Computed values

r²SCAN+rVV10 run on Ba2SeSn4Te5 (P-3m1, no. 164) finished: total magnetic moment per atom = 0.00 Bohr magnetons per atom
DFT-HSE06 run on AlLa4O12Sc3 (P-1, no. 2) finished: calculated energy band gap = 5.90 eV
r²SCAN+U run on In4MnO8Zn (F-43m, no. 216) finished: mass density = 6.47 g/cm^3, formation energy ΔE_cp relative to the most competing phases = 19 meV atom⁻¹
AMSET without the carriers' screening of phonons (r²SCAN's bands fitted to HSE06's, with spin-orbit coupling) run on MoO12Sc6 (R-3, no. 148) finished: POP share of the total electron scattering rate at 900 K (pure crystal) = 11 %, ratio of the maximum n-type power factor along the best axis to the worst-axis power factor at the same carrier concentration (AMSET, 900 K) = 4.1, (S²σ)_max along the best-performing axis (n-type, T = 900 K, AMSET) = 2.4 μW/(cm K²), σ (AMSET, n_e = 10¹⁹ cm⁻³, T = 900 K) = 1 S/cm, electron drift mobility μ computed using AMSET at a carrier density of 10¹⁹ cm⁻³ and 900 K = 0.0 cm2/V·s
DFT-r2SCAN run on RhB (P-6m2), (11-22) surface finished: E_vac − E_F = 4.52 eV
DFT-PBEsol run on ZnHfN2 (Pmc21) finished: V/N = 13.2 A^3/atom
DFT-PBEsol run on Dy3Mg13 (Pm-3m, no. 221) finished: V/N = 23.5 A^3/atom
DFT-r2SCAN run on Ga12PtTb4 (Im-3m, no. 229) finished: degree of cancellation of the positive thermal expansivity contribution by negative-γ phonon modes at T = 300 K (r2SCAN meta-GGA) = 0.00 %, r2SCAN full-QHA average linear CTE at 300 K = 16.2 10⁻⁶/K, classical-limit thermal pressure coefficient (r2SCAN) = 4.02 MPa/K